compound & symmetry & case & method & result \\
\hline
H$_{4}$Pa$_{2}$Te$_{3}$ & #12 & - & HSE06 & theoretical E$_{gap}$ 1.05 eV \\
Ba$_{8}$Ge$_{2}$Sn & #12 & - & r2SCAN & ΔE$_{f}$ -0.47 eV/atom \\
Cl$_{8}$Np$_{2}$V & #12 & 237Np Mössbauer spectroscopy & r2SCAN+rVV10 & neptunium isomer shift referenced to NpAl$_{2}$ 30 mm/s \\
AlInMnSe$_{4}$ & #82 & - & r2SCAN+rVV10 & maximum sphere-projected spin moment 4.29 μB \\